Simulation summary

DD-PBE0 on HSE06 geometries predicts that interstitial Rh in monoclinic HfO2 (P21/c) (charge 0, spin 1/2, about C1 symmetry, nucleus: Hf with 7 O at 2.13 to 2.26 Å and 1 Rh at 2.46 Å, 2.46 Å from the atom with the most spin) (remark: this charge is never the stable one) has a net unpaired spin inside the atomic Voronoi polyhedron of -0.021 electrons.
PBEsol on HSE06 geometries gives the Fᵢ–Mg(Si) pair in 4H-silicon carbide (P6₃mc) (4H polytype, charge 0, spin 1/2, on the quasi-cubic site of Si, about Cs symmetry, nucleus: Si with 4 C at 1.85 to 1.90 Å, 1.85 Å from the atom with the most spin, mean of 2 alike) a net unpaired spin inside the atomic Voronoi polyhedron of 0.004 electrons.